Simulation summary

formula  case  method  remark  result
bond scission of adsorbed SiF4 that gives SiF3* and F* on iridium (100)  -  rev-vdW-DF2  this method missed its lab check  activation barrier relative to the adsorbed reactant 0.85 eV; ETS − E(gas-phase reactant) 0.64 eV
dissociation of Ni(CH3C(O)CHC(CH2)O)* into Ni* and CH3C(O)CHC(CH2)O* on Al-terminated NiAl(100)  -  RPBE//rev-vdW-DF2  -  activation barrier relative to the adsorbed reactant 0.85 eV
the reaction MoH2(Cp)* → MoH(Cp)* + H* on Mo/Si-terminated tetragonal MoSi2(110)  -  RPBE//rev-vdW-DF2  -  activation barrier relative to the adsorbed reactant 0.36 eV
the reaction SiH(CH3)3* → SiH(CH3)2* + CH3* on Mo(110) precovered with 10.7 F per nm²  1.12 nm² cell  rev-vdW-DF2  this method missed its lab check on clean surfaces' barriers; the layer rearranges into a higher form than its reference, and a lower one may exist; the layer has a lower arrangement that the search missed; only an estimate, as no saddle converged  activation barrier relative to the adsorbed reactant 1.44 eV
the reaction CH3OH* → CH3* + OH* on Rh(211) precovered with 5.6 Cl per nm²  1.07 nm² cell  rev-vdW-DF2  this method missed its lab check on clean surfaces' barriers  activation barrier relative to the adsorbed reactant 1.88 eV; reverse activation barrier from the separately adsorbed products 1.66 eV; ETS − E(gas-phase reactant) 1.14 eV; change in transition-state energy from the clean surface, with both energies relative to the gas 0.59 eV
NH3* → NH2* + H* on Ru(0001) precovered with 9.8 CO/nm²  lateral cell area: 1.02 nm²  r²SCAN+rVV10//rev-vdW-DF2  the same calculation in rev-vdW-DF2 missed its lab check on clean surfaces' barriers  activation barrier relative to the adsorbed reactant 1.79 eV; reverse activation barrier from the separately adsorbed products 1.33 eV; change in transition-state energy from the clean surface, with both energies relative to the gas 0.02 eV
scission of surface-bound SiFN(CH3)2 into surface-bound N(CH3)2 and SiF on the Co/Si termination of CoSi2(110)  -  RPBE//rev-vdW-DF2  the surface itself rearranges  activation barrier relative to the adsorbed reactant 0.14 eV
reaction Al(EtCp)(CH3)2* → Al(CH3)2* + (EtCp)* on Al-terminated RuAl(100)  -  optB88-vdW//rev-vdW-DF2  the same calculation in rev-vdW-DF2 missed its lab check; an adsorbate's ring lies on the surface, and has nearly left its metal  activation barrier relative to the adsorbed reactant 0.42 eV